First-principles data

WC predicts that a (0 1 0)-oriented VTiS3 surface (P2_1/m, No. 11) (d_slab = 9.7 Å) has an E_vac − EF of 4.83 eV.

PET-MAD-S 1.6+D3(BJ) (machine-learned potential) gives a (11-20)-oriented KClF6 surface (R-3, No. 148) (d_slab = 3.7 Å) a surface energy of 0.18 J/m^2.

HSE06 gives Ru substituting for Li in LiNbO2 (P63/mmc) (1 in 8) (remark: doubtful) a computed maximum bandgap in the neighbourhood of the Fermi energy of 1.167 eV.

LDA gives an O_i⁰ center in In2ZnZr3 (P4/mmm, No. 123) (24 atoms per supercell, pure elements as reference) (remark: doubtful: it includes the strain energy of another functional's geometry) a defect formation energy of -4.53 eV.

LDA predicts that a Va_Zr⁰ center in In3TiZr3Se8 (R-3m, No. 166) (30 atoms per supercell, pure elements as reference) (remark: doubtful: it includes the strain energy of another functional's geometry) has a defect formation energy of 2.50 eV.

PET-OMAD-S (machine-learned potential) predicts that a Li_Ag center (13-fold site) in Ag7Pd2 (P-62m, No. 189) (1/21 substitution) has a substitutional energy of -0.59 eV.

rev-vdW-DF2 gives a Pt_Sn⁰ center (site 2 of 3) in Sn4Pt3RhCa2 (P-4m2, No. 115) (periodic cell with 30 atoms) an average DOS within approximately ±0.4 eV of the Fermi level of 0.514 states/eV per atom.

r2SCAN predicts that Si substituting for Bi in Sr4BiP2 (I-42d) (1 in 4) has an a of 9.578 angstrom, a lattice parameter c of 9.451 angstrom, an average of the 8 shortest interatomic distances from the doping site of 3.351 angstrom and a change in average atomic volume of -1.589 %.

PBEsol gives a Va_N⁰ center (5-fold site) in Hf6ScN8 (Fm-3m, No. 225) (periodic cell with 60 atoms) an average DOS within approximately ±0.4 eV of the Fermi level of 0.184 states/eV per atom.

LDA gives Ga2AgPd8 (C2/m, No. 12) (remark: doubtful: it includes the strain energy of another functional's geometry) a ΔHf of -0.33 eV per atom.

PBEsol gives Ti7AlO12 (P1) (remark: doubtful) a cell volume per atom of 9.7 A^3/atom.

HSE06 gives a Pb_Ge center (site 1 of 2) in ST12 Ge (1/48 substitution) a computed maximum bandgap in the neighbourhood of the Fermi energy of 0.756 eV and a computed HOMO-LUMO gap of 0.756 eV.